## trigonal nickel gallium sulfide (0001) (P-3m1, no. 164), terminated by S over Ga
r2SCAN+rVV10 results
surface energy: 0.14 J m⁻²

## tetragonal YAu2 (110) (I4/mmm, no. 139), terminated by YAu2 over YAu2
DFT-r2SCAN results
surface energy: 1.00 J m⁻²